First-principles data

## CaAl2(CO3)2(OH)4·4H2O in P-1
r2SCAN+rVV10 results
electron DOS mass mde: 0.66 m₀
conduction band effective density of states Nc at 300 K: 1.4e+19 cm⁻³
spacing of the two lowest CBs: 0.24 eV
hole effective mass mp*: 9.3 m₀
mh* (DOS): 8.4 m₀
effective valence band density of states (300 K): 6.1e+20 cm⁻³

## BaSrAuN in Cmcm
r2SCAN+rVV10 results
electron DOS mass mde: 0.63 m₀
conduction band effective density of states Nc at 300 K: 1.3e+19 cm⁻³
spacing of the two lowest CBs: 0.60 eV
hole effective mass mp*: 0.56 m₀
mh* (DOS): 1.4 m₀
effective valence band density of states (300 K): 4.3e+19 cm⁻³

## Cu2CmO4 in I4_1/a
r²SCAN results
electron DOS mass mde: 2.0 m₀
conduction band effective density of states Nc at 300 K: 7.2e+19 cm⁻³
gap to the next-higher conduction band in the same spin channel: 0.42 eV
hole effective mass mp*: 8.0 m₀
mh* (DOS): 11 m₀
effective valence band density of states (300 K): 9.1e+20 cm⁻³

## CoHfO8Sr4 in Cmmm
r2SCAN+U results
electron DOS mass mde: 15 m₀
conduction band effective density of states Nc at 300 K: 1.5e+21 cm⁻³
gap to the next-higher conduction band in the same spin channel: 0.21 eV
hole effective mass mp*: 3.3 m₀
mh* (DOS): 4.8 m₀
effective valence band density of states (300 K): 2.6e+20 cm⁻³

## Bi4Fe3MnO12 in P1
r2SCAN+U results
electron DOS mass mde: 5.1 m₀
conduction band effective density of states Nc at 300 K: 2.9e+20 cm⁻³
gap to the next-higher conduction band in the same spin channel: 0.70 eV
energy separation to the opposite-spin conduction band minimum: 0.75 eV
hole effective mass mp*: 5.8 m₀
mh* (DOS): 5.3 m₀

## BrF2MnNa in P2_1/m
r2SCAN+U results
electron DOS mass mde: 0.42 m₀
conduction band effective density of states Nc at 300 K: 6.9e+18 cm⁻³
gap to the next-higher conduction band in the same spin channel: 1.17 eV
hole effective mass mp*: 16 m₀
mh* (DOS): 14 m₀
effective valence band density of states (300 K): 1.4e+21 cm⁻³

## Cm2Br3 in C2/m
r2SCAN+rVV10 results
electron DOS mass mde: 5.7 m₀
conduction band effective density of states Nc at 300 K: 3.4e+20 cm⁻³
gap to the next-higher conduction band in the same spin channel: 0.10 eV
hole effective mass mp*: 5.4 m₀
mh* (DOS): 6.3 m₀
effective valence band density of states (300 K): 4e+20 cm⁻³

## LiO2Ta in P6_3/mmc
r²SCAN results
electron DOS mass mde: 6.2 m₀
conduction band effective density of states Nc at 300 K: 3.8e+20 cm⁻³
spacing of the two lowest CBs: 0.00 eV
hole effective mass mp*: 0.71 m₀
mh* (DOS): 0.76 m₀
effective valence band density of states (300 K): 1.7e+19 cm⁻³

## AtO6Sr2Tl in R3
r²SCAN results
electron DOS mass mde: 0.81 m₀
conduction band effective density of states Nc at 300 K: 1.8e+19 cm⁻³
spacing of the two lowest CBs: 2.91 eV
hole effective mass mp*: 0.99 m₀
mh* (DOS): 4.7 m₀
effective valence band density of states (300 K): 2.6e+20 cm⁻³

## AlAs2Cu2GaO10 in P2_1
r²SCAN results
electron DOS mass mde: 10 m₀
conduction band effective density of states Nc at 300 K: 8e+20 cm⁻³
gap to the next-higher conduction band in the same spin channel: 0.02 eV
hole effective mass mp*: 16 m₀
mh* (DOS): 13 m₀
effective valence band density of states (300 K): 1.1e+21 cm⁻³

## DyKO8Se2 in P-3
r²SCAN results
electron DOS mass mde: 0.60 m₀
conduction band effective density of states Nc at 300 K: 1.2e+19 cm⁻³
spacing of the two lowest CBs: 1.31 eV
hole effective mass mp*: 11 m₀
mh* (DOS): 16 m₀
effective valence band density of states (300 K): 1.6e+21 cm⁻³

## Fr2TiTe3O12 in R-3m
r²SCAN results
electron DOS mass mde: 0.51 m₀
conduction band effective density of states Nc at 300 K: 9.1e+18 cm⁻³
spacing of the two lowest CBs: 1.71 eV
hole effective mass mp*: 2.9 m₀
mh* (DOS): 7.8 m₀
effective valence band density of states (300 K): 5.4e+20 cm⁻³

## Na3FeH7 in P42/mnm
r²SCAN results
electron DOS mass mde: 1.7 m₀
conduction band effective density of states Nc at 300 K: 5.7e+19 cm⁻³
spacing of the two lowest CBs: 0.20 eV
hole effective mass mp*: 43 m₀
mh* (DOS): 34 m₀
effective valence band density of states (300 K): 5e+21 cm⁻³

## AlBa2S5Sc in Cmc2_1
r2SCAN+rVV10 results
electron DOS mass mde: 0.70 m₀
conduction band effective density of states Nc at 300 K: 1.5e+19 cm⁻³
spacing of the two lowest CBs: 0.42 eV
hole effective mass mp*: 2.4 m₀
mh* (DOS): 3.5 m₀
effective valence band density of states (300 K): 1.6e+20 cm⁻³

## Au3C2O8 in P2_1/c
r²SCAN results
electron DOS mass mde: 5.9 m₀
conduction band effective density of states Nc at 300 K: 3.6e+20 cm⁻³
gap to the next-higher conduction band in the same spin channel: 0.00 eV
hole effective mass mp*: 4.6 m₀
mh* (DOS): 6.1 m₀
effective valence band density of states (300 K): 3.7e+20 cm⁻³

## Fr3IO in P6_3/mmc
r2SCAN+rVV10 results
electron DOS mass mde: 0.26 m₀
conduction band effective density of states Nc at 300 K: 3.4e+18 cm⁻³
spacing of the two lowest CBs: 1.18 eV
hole effective mass mp*: 9.6 m₀
mh* (DOS): 22 m₀
effective valence band density of states (300 K): 2.6e+21 cm⁻³